With DFT-r2SCAN, we obtain for ScMgAu2Ga2 in P-3m1, no. 164 a Drude plasma frequency of 5.70 eV, a root-mean-square Fermi velocity of 7.92 ×10⁵ m/s, a resistivity–mean free path product (ρλ) of 13.0 ×10⁻¹⁶ Ω m², a minimum plasma frequency of 5.10 eV, a largest intraband plasma frequency of 6.75 eV and a ρλ along the most favorable axis of 9.77 ×10⁻¹⁶ Ω m². With DFT-r2SCAN, we obtain for RuO(SO4) in C2/c a Ru 4d PDOS per atom integrated over occupied states of 6.0, a VBM-referenced center of mass of the occupied Ru 4d partial DOS of -3.31 eV, a S 3p PDOS per atom integrated over occupied states of 1.2, a VBM-referenced center of mass of the occupied S 3p partial DOS of -8.17 eV, an O 2p PDOS per atom integrated over occupied states of 4.8 and a VBM-referenced center of mass of the occupied O 2p partial DOS of -4.84 eV. Calculations on Zr2TiZn6 in P6/mmm, no. 191 with DFT-r2SCAN (remark: metallic, and in good metals electrons carry most of the heat) yield a B/G ratio of 1.58, a longitudinal speed of sound of 5.40 km s⁻¹, a transverse speed of sound of 3.16 km s⁻¹, an average speed of sound of 3.50 km s⁻¹, a Debye temp. of 411 K and a theoretical minimum κ_L of 1.0 W/m-K. With r2SCAN+U, we obtain for Li3Nb2VO6 in C2/m, no. 12 a convex hull distance ΔE_hull of 94 meV/atom and a calculated density of 5.15 g/cc. Calculations on the 121Sb nuclear gamma resonance (NGR) spectrum of SrPdSb in P-6m2, no. 187 with r2SCAN+rVV10 yield a chemical isomer shift of antimony with respect to InSb of 1.43 mm/s, a signed quadrupole coupling constant (QCC) of Sb of 1.87 mm/s, a principal EFG component V_zz at the Sb site of -4.28 ×10²¹ V/m² and an EFG asymmetry (Sb) of 0.00. Calculations on ScZr3Sn in P-1, no. 2 with DFT-r2SCAN yield a mean Bader atomic volume of scandium of 14.2 Å3, a mean Bader atomic volume of zirconium of 23.0 Å3 and a mean Bader atomic volume of tin of 31.4 Å3. Calculations on AuZn7 in Fm-3m with DFT-r2SCAN yield a bare conduction-electron plasma energy E_p of 9.15 eV, a lowest plasmon energy of 11.32 eV, a quasi-static Q_LSPR (−ε_1/ε_2) at 633 nm of 3.3, a solar-weighted absorptance of an optically thick sample of 11 %, a visible transmittance T_vis at a film thickness of 10 nm of 22 % and an average imaginary part of the interband relative permittivity (800–2500 nm) of 59. With DFT-r2SCAN, we obtain for HfPt in Pnma, no. 62 a g(E_F) of 0.59 per eV per atom.